Calculated properties

We ran HSE06 ΔSCF on r2SCAN+rVV10 geometries on a surface Al atom (bonded to 4 N; level with the adsorbate-free surface's top heavy atom) beside reacted F2 (split into 2 × F (on Al)) on bare AlN(10-10) (coverage 1.08 per nm²) (remark: its lab check passed, but had no case like this; its calibration, in a metal, may not carry over; other products may be lower) and found that its Al 2p3/2 binding energy (referenced to the vacuum level of the adsorbate-free surface, calibrated to one measured line) is 77.75 eV.

When the aqueous cleavage of the Ga-O bond of Ga(OH)2(H2O)-OSi(OH)3 (a cluster model of a silicate of Ga) by F⁻ (3 further explicit waters, etchant at 1 mol/L, a path on which the metal first binds the new group) is calculated with PBE0-D3(BJ)/SMD//B3LYP-D4 (remark: this method missed its lab check; includes the metal's uptake of water; the metal may hold too few waters; forms with a further bridge, which can be much lower, were left out), the ΔG$_{RC}$ relative to isolated reactants (T = 25 °C) is -23.9 kJ mol⁻¹, the relative Gibbs energy ΔG of the intermediate (bond uncleaved, incoming non-water group bound to the metal, 25 °C, separated reactants as zero) is -35.0 kJ mol⁻¹ and the free energy of the second transition state (Ga–O bond breaking and 2 hydrogen transfers) with respect to the isolated reactants at 25 °C is 16.1 kJ mol⁻¹.

We ran r2SCAN molecular dynamics on the recoil ejection of MoF from the surface of (110)-oriented molybdenum with 3.6 × 10¹⁴ fluorine atoms/cm² added to its bare surface (whole MoF group kicked away from the surface along its normal, ligands shared with neighbours included, 10 Mo-Mo and 2 F-Mo surface bonds, Mo 1.43 Å below the topmost atom, 0.84 nm² slab cell at 0 K, single trajectory, 9.093 eV recoil) and found that its Δz of MoF at 147.11 fs is 3.50 Å, its Δz of MoF at 194.71 fs is 4.01 Å and its Δz of MoF at 260.09 fs is 4.52 Å.

We ran r2SCAN+rVV10 on the removal of one surface atom as Ta(g) on Ta(110) slab, initially bare, with O surface coverage of 1.1 atoms per square nanometre (cell area 0.92 nm²) (remark: not checked against measurements; an upper bound) and found that its removal energy at the easiest site found, with any ligands taken from the surface is 9.41 eV.

When Y–Gd co-doped polar o-phase ZrO$_{2}$ (Pca2_1) with Y on 3.12% and Gd on 3.12% of cation sites, compensated by vacancies on 1.56% of O sites (0 GPa, one Zr$_{30}$YGdO$_{63}$ quasirandom supercell, spatially uniform +P to −P switching, tetragonal pathway) is calculated with PBEsol (remark: the same calculation in r2SCAN+rVV10 missed its lab check; real films switch at far lower fields), the intrinsic E$_{c}$ from the steepest slope of the path (forward) is 7.5 MV/cm and the backward intrinsic coercive field (maximum-slope estimate from the switching path) is 5.5 MV/cm.

We ran RPBE//rev-vdW-DF2 on the reaction HCOOH* → HCO* + OH* on Ru(0001) precovered with 1.3 dmbd per nm² (1.59 nm² cell, dmbd: 2,3-dimethylbutadiene) (remark: the clean surface's cell may differ in width) and found that its transition-state destabilisation relative to the clean surface, both energies referenced to the gas (positive = less stable) is 0.05 eV.

We ran TASK on r2SCAN geometries on Ce_Zn-doped Zn$_{2}$SnO$_{4}$ (P$_{4122}$) at 12.5% site fraction, 3.1×10²¹ Ce/cm³ (neutral dopants periodically arranged on sites with 4-fold oxygen coordination, undoped lattice constants from r2SCAN, SOC omitted) (remark: the same calculation in HSE06 missed its lab check) and found that its m$_{opt}$,∥c (undoped host, RBA, matched electron concentration) is 0.599 m₀ and its optical effective mass for E ⊥ c (pure host, rigid bands, equal electron count) is 0.630 m₀.

When the gas-phase abstraction channel Ni(tmeda)Cl$_{2}$ + Cl → Ni(CH$_{3}$N(CH$_{3}$)CH$_{2}$CHN(CH$_{3}$)CH$_{3}$)Cl$_{2}$ + HCl (tmeda: tetramethylethylenediamine) is calculated with ωB97M-V//ωB97X-D3(BJ) (remark: spin-contaminated), the Eckart tunneling correction factor for the highest transition state at 100 °C is 1, the Eckart tunneling correction factor for the highest transition state at 200 °C is 1, the Eckart tunneling correction factor for the highest transition state at 300 °C is 1 and the Eckart tunneling correction factor for the highest transition state at 400 °C is 1.

When a B$_{Si}$-Si$_{Hf}$ pair in hafnon (hafnium silicate) (charge-state-specific ground-state geometry) is calculated with HSE06 (remark: the pair may not be bound; not checked against measurements), the lowest principal value of the force dipole tensor at defect charge q = -3, Fermi level at the top of the valence band (positive when it dilates the crystal) is 5.2 eV, the P$_{2}$ (principal elastic dipole components ordered P$_{1}$ ≤ P$_{2}$ ≤ P$_{3}$, positive = expansive), q = -3, E$_{F}$ = E$_{VBM}$ is 10.0 eV and the largest principal value of the elastic dipole tensor in charge state -3 with the Fermi level at the VBM (positive for lattice expansion) is 11.2 eV.

We ran rev-vdW-DF2//r2SCAN+rVV10 on the reaction H* + H* → H2(g) (recombinative desorption) at two bonded surface atoms (Ga-H and Sb-H) on otherwise uncovered (110) surface of GaSb (surface supercell of 1.58 nm²) (remark: not checked against measurements) and found that its E$_{rxn}$ to fully separated products is -0.18 eV, its ΔE(ads. products), pre-desorption reaction energy is -0.23 eV and its E$_{des}$ of the gaseous product is 0.05 eV.

We ran r2SCAN+rVV10 on a restructured α-cristobalite-phase SiO$_{2}$(101) with NH$_{2}$ present, following replacement of 1.2 NH$_{2}$ per square nanometre by F (cell area 1.63 nm²) (remark: the surface is metastable, as it has a lower form) and found that its Q$_{Bader}$ (mean) of added F bound to 1 Si is -0.87 e and its ⟨d(F–Si)⟩ for added F bonded to 1 Si is 1.584 Å.

When a C atom (bonded to O and Mo; one of 5 alike) of intact adsorbed Mo(CO)6 on bare (010) face of beta-Ga$_{2}$O$_{3}$ (surface concentration Γ = 0.73 nm⁻²) is calculated with r2SCAN on r2SCAN+rVV10 geometries (remark: the surface is metastable, as it has a lower form; less sure, as electrons probably drifted into a level that the hole pulls down), the Bader charge of C with the core hole (hole charge included) is 0.36 e and the number of electrons gained by the adsorbate on core-hole formation from Bader analysis, which overestimates the charge transfer is 0.29.

When Ruddlesden-Popper Sr5Ti4O13 with 1 Al for Ti and 1 Nb for Ti in 2 formula units (lowest arrangement found, stress-free, space group C2, the ideal Ruddlesden-Popper cell's axes a ≤ b) is calculated with LDA (remark: not checked against measurements; includes local shifts around the defects), the average polar shift of Ti in the a direction is 0.000 Å, the average Ti polar off-centering along b is 0.000 Å, the c component of the average Ti polar displacement is 0.006 Å and the polarization P from ionic displacements and formal charges is 0.2 μC/cm².

When the aqueous conversion of [Ge(C4H4O5)(OH)3]⁻ (trigonal bipyramidal, singlet, ligand bound by 1 alcohol O and 1 carboxyl O, protonated at carboxyl O) to [Ge(C4H3O5)(OH)2]⁻ (square pyramidal, singlet, ligand bound by 1 alcohol O and 2 carboxyl O) (balanced by liquid water; ligand, in any protonation state: L-malate) is calculated with PBE0-D3(BJ)/SMD//B3LYP-D4 with no outer waters (remark: not checked against measurements), the standard Gibbs energy change at 25 °C is 17.8 kJ mol⁻¹.

When an unsupported 4-cation-layer slab model of the brookite TiO$_{2}$ (111) surface (top and bottom surfaces each with 4 HF added per 74 Å², Miller indices of the 9.2 × 5.4 × 5.1 Å cell) is calculated with r2SCAN+rVV10 (remark: not checked against measurements), the E$_{surf}$ (mean of both faces, relative to the crystal and free HF at 0 K) is -0.3 J/m² and the ΔE$_{ads}$ per HF vs. the bare slab (exothermic if negative) is -1.706 eV.

When a Sn$_{Ga}$-V$_{Zn}$ pair in monoclinic IGZO (space group P2/m) (ordered cation arrangement, net magnetization 1 μB (q = 0), 0 μB (q = -1)) is calculated with HSE06 (remark: one charge is never the lowest (negative U); the carrier changes its orbital on the way; from an extrapolated curve; such barriers missed their lab check, and real ones can be far lower), the classical thermal barrier for hole capture from the 1D configuration-coordinate model, starting charge state -1 is 0.00 eV.